Calculated properties

At the DFT-r2SCAN level, the point defect Sb$_\text{S}$ (next to 3 Nb) in NbPtS$_{4}$ (space group #164) (on 1 of 16 sublattice sites) shows a mean density of states in a window of roughly ±0.4 eV centred on E$_{F}$ of 0.311 states/eV per atom. According to HSE06+D3(BJ), Ta4C2Se3S (space group Pm) has a mean density of states in a window of roughly ±0.4 eV centred on E$_{F}$ of 0.176 states/eV per atom and an enthalpy of mixing ΔH$_{mix}$ from the R$\bar{3}$m end members Ta$_{2}$CS$_{2}$ and Ta$_{2}$CSe$_{2}$ of 0.723 meV per atom. At the DFT-HSE06 level, the point defect As$_\text{Sn}$ in Ba$_{2}$SnBiO$_{6}$ (space group #225) (on 1 of 4 sublattice sites) shows a mean density of states in a window of roughly ±0.4 eV centred on E$_{F}$ of 0.063 states/eV per atom. At the HSEsol level, the neutral point defect Vac$_\text{C}$ in ScCo$_{2}$NiC (space group #123) (30 atoms per supercell) shows a mean density of states in a window of roughly ±0.4 eV centred on E$_{F}$ of 0.288 states/eV per atom. According to DFT-r2SCAN, Ta$_{2}$NbCo$_{9}$ (space group #166) has a mean density of states in a window of roughly ±0.4 eV centred on E$_{F}$ of 0.871 states/eV per atom, a G$_{Hill}$ of 140.8 GPa, a modulus of elasticity (Hill average) of 359.7 GPa, a c$_{11}$ of 467.6 GPa, a c$_{12}$ of 180.7 GPa and a c$_{13}$ of 154.4 GPa. At the r2SCAN+SOC level, AgInSeTe (space group R3m) shows a mean density of states in a window of roughly ±0.4 eV centred on E$_{F}$ of 0.237 states/eV per atom. At the DFT-HSE06 level, the neutral point defect Vac$_\text{Ta}$ (site 4 of 5) in Hf$_{2}$Ta$_{5}$MoC$_{6}$ (space group #1) (28 atoms per supercell) shows a mean density of states in a window of roughly ±0.4 eV centred on E$_{F}$ of 0.239 states/eV per atom. According to DFT-HSE06, Hf2Nb2TaTi3C8 (space group P1) has a mean density of states in a window of roughly ±0.4 eV centred on E$_{F}$ of 0.207 states/eV per atom.